First-principles data

Within r2SCAN, an O atom (bonded to 1 In and 2 Zn; 3.77 Å from the defect) at an O vacancy (charge 0; the missing O was bonded to 1 In and 2 Ga; nearest metals Ga at 1.5 Å, Ga at 1.7 Å, In at 2.4 Å, In at 3.2 Å and Ga at 3.6 Å) in amorphous InGaZnO4 (cooled at 3 K/ps) (remark: such values missed their lab check; a learned potential made the glass) is found to have an electric quadrupole coupling constant C_Q of the O-17 nucleus of 1.35 MHz and an EFG asymmetry parameter η of 0.75.